First-principles data

At the LDA level, Pca21-phase HfO2 with Zr on 50% of cation sites, the Zr dopants taking adjacent cation planes normal to the polar phase's c axis in succession (stress-free, Hf16Zr16O64 cell, lowest unconstrained path found for polarization reversal in 32 formula units) (remark: not checked against measurements) shows a ΔE_sw (switching barrier) of 56.0 meV per formula unit. At the ωB97M-V/SMD//B3LYP-D4 level, the second transition state for cleavage of the Si–N bond in the SiCN cluster model Si(CH2SiH3)(OH)2-NHSiH3 by HF2⁻ in water (3 further explicit waters, etchant at 1 mol/L, associative path; at this point: Si-N breaks) shows a Si–N(leaving group) Wiberg bond index of 0.20, an IAO charge on the central Si atom of 1.83 e and an IAO partial charge of the leaving nitrogen atom of -0.98 e. At the HSE06 level, the point defect Fe_Hf in monoclinic HfO2 (net spin 5 μB at charge -1 and 4 μB at charge -2) (remark: the host also self-traps holes; such values missed their lab check) shows a spectral width of the emission at T = 0 K (h⁺ capture, initial q = -2) of 0.55 eV. At the r²SCAN+rVV10//rev-vdW-DF2 level, WI2_ads → WI_ads + I_ads on silicon-terminated tetragonal WSi2(112) (remark: this method puts whole depositions too far uphill) shows an energy change of the surface reaction, each species adsorbed on its own of -0.02 eV.